Simulation summary

At the r²SCAN+rVV10 level, tetragonal AgTmTe2 (space group P-421m) shows a ρ_calc of 7.76 g/cc and an E_hull (compound itself excluded from the hull) of 2 meV atom⁻¹. As measured, AgTmTe2 (P-421m) has a density of 7.78 g/cm³ (tetragonal, AgGdTe2 type, X-ray).

According to r2SCAN, tetragonal NaLi2As (space group I-4m2) has a ρ_calc of 2.78 g/cc, an E_hull (compound itself excluded from the hull) of 53 meV atom⁻¹ and an atomization energy per atom of 2.46 eV atom⁻¹.